{"compound": "Ti3Na2O7", "space_group": "P21/m", "method": "B3LYP", "lattice constant a [Å]": 8.632, "lattice constant b [Å]": 3.790, "lattice constant c [Å]": 9.239, "angle between the a and c axes [degrees]": 101.77}